Computed values

Within HSE06, ScTi4Cu (P4/mmm) is found to have a theoretical VBM–CBM gap of 0.00 eV.